Simulation summary

crystal, case, theory, Br–As nearest-neighbour bond length for charge +1 [Å], "Br off-site displacement, q = +1 [Å]", Br–As nearest-neighbour bond length for charge 0 [Å], "Br off-site displacement, q = 0 [Å]", Br–As nearest-neighbour bond length for charge -1 [Å], "Br off-site displacement, q = -1 [Å]"
monoclinic arsenic triselenide, "Br_Se, occupying 4e with 2 As neighbours at an average 2.43 Å", r²SCAN+rVV10, 2.44, 0.12, 2.49, 0.39, 2.87, 1.04